[DFT-r2SCAN] InAgAu2 in I4/mmm: L* = 89, CIELAB a* = 1, b* (CIELAB color) = 4, C* (CIELAB color) = 4